| compound | space group | case | functional | result |
|---|---|---|---|---|
| BaZnAsH | P4/nmm | - | PET-MAD-S 1.6 (machine-learned potential) | K0 42 GPa |
| Sc2HfCu | P4/mmm | +1% uniaxial strain along [001] | DFT-PBEsol | frequency of the lowest Γ-point optical mode (negative values denote imaginary frequencies) 105.2 cm⁻¹ |